| crystal | space group | system | method | result |
|---|---|---|---|---|
| Hf₂FeIr₂CoGa₂ | P4̄m2, tetragonal | neutral cobalt vacancy, 32 atoms per supercell | PBEsol+DMFT | largest lasting moment of a d shell in the paramagnet 0.613 μB; largest instantaneous moment of a d shell 1.713 μB |
| BaAg2In2 | P4/nmm | (100) surface, 9.5 Å film | r2SCAN | mean distance to the nearest neighbour 2.934 Å; shortest distance between two atoms 2.798 Å |
| Cd₄SSe₂Te | Amm2, orthorhombic | neutral selenium vacancy, 32-atom cell, μi = μi(pure element) | MACE-MPA-0 (machine-learned potential) | formation energy 2.27 eV |
| Nb₂MoCN₂ | P3m1, trigonal | antimony at the niobium position (next to 3 C and 3 N), on 1 of 8 sublattice sites | HSEsol+SOC | density of states within about 0.4 eV of the Fermi level 0.084 states/eV per atom |